amorphous indium gallium zinc oxide with an atomic ratio of In:Ga:Zn = 3:2:1, random atom, defect-free by HSE06 ΔSCF on r2SCAN geometries (remark: not checked against measurements; a learned potential made the glass) → mean Ga 2p core-level binding-energy shift over 4 sites (relative to the Ga mean in the defect-free film) 0.19 eV, shift in Ga 2p core-electron binding energy (ΔCEBE) from the Ga average of the film without defects, minimum of 4 sites -0.05 eV, highest Ga 2p core-level shift among 4 sites, relative to the mean Ga 2p binding energy of the defect-free film 0.78 eV, Ga 2p XPS BE shift variability between sites (1 SD, n = 4) 0.40 eV, mean In 3d core-level binding-energy shift over 4 sites (relative to the In mean in the defect-free film) 0.13 eV, shift in In 3d core-electron binding energy (ΔCEBE) from the In average of the film without defects, minimum of 4 sites -0.11 eV
amorphous In-Ga oxide (In:Ga = 2:1), Ga atom (neighbours O at 1.90, 1.91, 1.97 and 2.02 Å; H at 1.72 Å; nearest metal Ga at 3.11 Å; 1.72 Å from the defect) at an O vacancy holding one H (charge +1; as H on metal; the missing O was bonded to 1 In and 2 Ga; nearest metals Ga at 2.1 Å, Ga at 2.5 Å, In at 3.1 Å, Ga at 3.2 Å and Ga at 3.6 Å) by r2SCAN ΔSCF (remark: not checked against measurements; a learned potential made the glass; without the cell's charged background, about 0.2 eV higher per unit of positive charge) → XPS chemical shift ΔEb of the Ga 2p level relative to its mean in the defect-free film 0.01 eV
low-density a-InGaZnO4 (ρ = 4.75 g/cm³), Ga atom (with a share of the trapped electrons; neighbours O at 1.94, 1.97 and 1.98 Å; nearest metal Zn at 2.55 Å; 1.5 Å from the defect) at an O vacancy (charge 0; the missing O was bonded to 1 Ga and 2 Zn; nearest metals Ga at 1.5 Å, Zn at 1.7 Å, Zn at 2.8 Å, In at 3.1 Å and Ga at 3.6 Å) by HSE06 ΔSCF on r2SCAN geometries (remark: not checked against measurements; a learned potential made the glass) → XPS chemical shift ΔEb of the Ga 2p level relative to its mean in the defect-free film -0.14 eV
amorphous indium gallium zinc oxide with an atomic ratio of In:Ga:Zn = 1:1:4, Ga atom (neighbours O at 1.79, 1.82 and 1.83 Å; H at 1.84 Å; nearest metal In at 3.15 Å; 1.84 Å from the defect) at an O vacancy holding one H (charge +1; as H on metal; the missing O was bonded to 2 Ga and 1 Zn; nearest metals Zn at 1.9 Å, Ga at 1.9 Å, Ga at 1.9 Å, Ga at 3.2 Å and Ga at 3.4 Å) by HSE06 ΔSCF on r2SCAN geometries (remark: not checked against measurements; a learned potential made the glass; without the cell's charged background, about 0.2 eV higher per unit of positive charge) → XPS chemical shift ΔEb of the Ga 2p level relative to its mean in the defect-free film 0.41 eV